At the DFT-PBEsol level, BeO (P42/mnm) shows a hole mass (harmonic mean over directions) of 1.195 m_e.
At the hybrid DFT (HSE06) level, Ca4Ti3O10 (I4/mmm) shows a theoretical band gap of 3.37 eV.
According to rVV10, C₄H₂₀Cl₆Ir₂O₆ (P1̄, No. 2) has a volume of 11.1 Å³/atom.
At the DFT-PBEsol level, UPO (P4/nmm, No. 129) shows a shear modulus (Hill average) of 88.90 GPa, a Young's modulus (Hill average) of 226.4 GPa, an elastic constant C11 of 240.5 GPa, an elastic constant C12 of 156.5 GPa, an elastic constant C13 of 94.44 GPa and an elastic constant C33 of 329.9 GPa.